Simulation summary

[HSE06 ΔSCF on r2SCAN+rVV10 geometries] clean monoclinic HfO2(001) surface, surface Hf atom (bonded to 5 O, and to F of the adsorbate; 0.9 Å below the adsorbate-free surface's top heavy atom) beside intact adsorbed SF6, surface concentration Γ = 0.95 nm⁻² (remark: its lab check passed, but had no case like this; the surface is metastable, as it has a lower form; its calibration, in a metal, may not carry over; less sure for a transition metal in a compound): core-level Hf 4f7/2 binding energy (from the vacuum level of the adsorbate-free surface, calibrated to one measured line) = 22.23 eV
[PBEsol ΔSCF on r2SCAN+rVV10 geometries] hydroxylated bixbyite In2O3(111), with 3.4 bridging OH per nm², surface In atom (bonded to 5 O; 1.5 Å below the adsorbate-free surface's top heavy atom) beside reacted Hf(NEtMe)4 (turned into C12H33HfN4 (with H from the slab, on O)), coverage 0.56 per nm² (remark: its lab check passed, but had no case like this; other products may be lower; less sure, as electrons probably drifted into a level that the hole pulls down): core-level In 3d5/2 binding-energy shift (relative to the substrate's own line) = 0.39 eV